When ordered NiBr$_{1.25}$Cl$_{0.75}$ [P1, no. 1] is calculated with LDA (remark: doubtful: it includes the strain energy of another functional's geometry), the energy relative to the composition-weighted average of NiCl$_{2}$ and NiBr$_{2}$ in their P21/c forms is 2.225 meV per atom.